Q: What does r²SCAN give for Sc₃Mg₅ in I4/mmm?
A: The N(E) within ~0.4 eV of E_F is 0.791 states/eV per atom.

Q: What does r²SCAN+rVV10 give for Zr5MnSb3 in P63/mcm?
A: The N(E) within ~0.4 eV of E_F is 0.670 states/eV per atom, the degree of spin polarisation around E_F is -8.12 % and the largest local spin magnetic moment μ_spin is 3.502 μB.

Q: What does GGA-PBEsol give for Zn substituting for Al in SrNi3Al2 in P6/mmm (1 in 12)?
A: The N(E) within ~0.4 eV of E_F is 0.455 states/eV per atom.

Task: estimate the vdW-DF-cx result for a neutral Sn vacancy (site 1 of 6) in Sn3Ge2 in Cm (30-atom cell).
Answer: N(E) within ~0.4 eV of E_F 0.272 states/eV per atom

Task: estimate the r²SCAN result for a Li atom occupying a Cu lattice site (Li_{Cu}) (site 5 of 6) in Al₃Cu₆Co in P3m1 (4.17% Li).
Answer: N(E) within ~0.4 eV of E_F 0.336 states/eV per atom, degree of spin polarisation around E_F -15.26 %, net spin magnetisation per cell 4.955 μB and largest local spin magnetic moment μ_spin 1.449 μB

Q: What does rVV10 give for a Bi atom occupying a Cu lattice site (Bi_{Cu}) in MnCuBr₆ in C2/m (1 in 4) (remark: doubtful: the cells may differ in a second way, such as a distortion that only some of them made, so their differences needn't come from the stated change)?
A: The N(E) within ~0.4 eV of E_F is 0.483 states/eV per atom and the degree of spin polarisation around E_F is 42.76 %.

Task: estimate the HISS result for Ga₅ZnY in P4/mmm.
Answer: N(E) within ~0.4 eV of E_F 0.282 states/eV per atom

Q: What does r²SCAN give for a neutral Mo vacancy (V_{Mo}) (site 3 of 4) in Mo₁₅Nb in Pm3̄m (32-atom cell)?
A: The N(E) within ~0.4 eV of E_F is 0.586 states/eV per atom.